First-principles data

Q: What does RPBE at r2SCAN's lattice give for the H-vacancy pair (H_i–V_In) in CuAu-I ordered In0.5Ga0.5As (P-4m2) (mostly random alloy modeled as a (001) monolayer superlattice of In and Ga, -1 charge state, Cs point symmetry)?
A: The H-As bond distance at the defect in the 64-site cell with one k-point is 1.538 Å.